Calculated properties

With revTPSS, we obtain for Zr2InC MAX phase a lattice parameter a of 3.342 Å and a length of lattice vector c of 14.950 Å. When it is measured, a = 3.34, c = 14.91 Å (MAX phase).